Simulation summary

Task: estimate the r2SCAN+rVV10 result for the LaO(01-16) surface in P-3m1.
Answer: work function 2.54 eV

Task: estimate the r²SCAN result for the Ti<sub>5</sub>N<sub>4</sub>(10-12) surface in P-3m1.
Answer: work function 3.05 eV

Q: What does r²SCAN give for the LaNi<sub>4</sub>Ru(100) surface in Cmmm?
A: The work function is 3.90 eV.

Q: What does r²SCAN give for the (311) surface of Mn2Fe3 in C2/c?
A: The work function is 4.08 eV.

Q: What does r²SCAN give for the Mg<sub>3</sub>Cu<sub>2</sub>Be(111) surface in Fd-3m?
A: The work function is 3.39 eV.

Task: estimate the r2SCAN+rVV10 result for the AgSb<sub>2</sub>Se<sub>6</sub>(10-11) surface in P-31m.
Answer: work function 5.31 eV

Task: estimate the r²SCAN result for the Ta<sub>3</sub>Re<sub>4</sub>Al(116) surface in I4/mmm.
Answer: work function 4.48 eV

Task: estimate the r²SCAN result for the Pd<sub>5</sub>Ge<sub>3</sub>(110) surface in C2/c.
Answer: work function 4.67 eV